DFT results

## Ca$_2$HfO$_6$Sn (P2$_1$/c, No. 14)
DFT (r2SCAN) results
average Bader charge of Ca: 1.60 e
average Bader charge of Hf: 2.69 e
average Bader charge of Sn: 2.57 e
average Bader charge of O: -1.41 e

## Sr2ScO3Br (P4/nmm)
r2SCAN+rVV10 results
shear modulus G: 43.9 GPa
Young's modulus of elasticity: 107 GPa
Poisson's ratio σ: 0.22
mass per unit volume: 4.73 g/cm3
bulk modulus of elasticity: 55.8 GPa
A^U: 1.0